First-principles data

1. an isolated pair of neutral B and Bi atoms, lowest electronic state found, classical scattering by the repulsive part of the potential, by centre-of-mass energy: scalar-relativistic Hartree-Fock (remark: not checked against measurements) momentum-transfer cross section (at 100 eV) 2.99 Å², momentum-transfer cross section (at 300 eV) 1.69 Å², momentum-transfer cross section (at 1000 eV) 0.816 Å², momentum-transfer cross section (at 3000 eV) 0.366 Å²
2. an isolated pair of neutral F and Kr atoms, lowest electronic state found, classical scattering by the repulsive part of the potential, by centre-of-mass energy: scalar-relativistic CCSD(T) (remark: not checked against measurements) momentum-transfer cross section (at 100 eV) 2.71 Å², momentum-transfer cross section (at 300 eV) 1.64 Å², momentum-transfer cross section (at 1000 eV) 0.794 Å², momentum-transfer cross section (at 3000 eV) 0.356 Å²